* freestanding (111)-oriented Hf₀.₅Zr₀.₅O₂ thin film 5 cation layers thick, cut from the ferroelectric orthorhombic Pca2_1 phase, [001] polar axis, alternating Hf/Zr cation planes, F⁻ adsorption on the positive face and F-for-O substitution on the negative face, 3 of each per 91 Å² (1×2) cell: r2SCAN on r2SCAN+rVV10 geometries (remark: not checked against measurements; includes the effect of the field from its faces' net charge) excess energy per surface area (mean of both faces, relative to the crystal and free HF and H2O at 0 K) 0.651 J/m², energy relative to the bulk monoclinic (P21/c) phase and free HF and H2O at 0 K 239.1 meV per cation, energy change from the bare film (per pair of charges put on the faces, taking up HF and giving off H2O, negative if favorable) -2.880 eV